compound	space group	functional	mean interatomic distance between molybdenum and its 14 nearest neighbouring atoms [Å]
Ti6NbMo2Ni3	Cmmm	r²SCAN	2.868